Calculated properties

1. LaBi2IO8 (space group Cmmm): DFT-HSE06 theoretical bandgap 2.1 eV
2. Cs2Rb2Sb2O5 (space group Cm): r2SCAN+rVV10 Sb–O nearest-neighbor distance 1.91 Å, Rb–O nearest-neighbor distance 2.76 Å, Cs–O nearest-neighbor distance 3.06 Å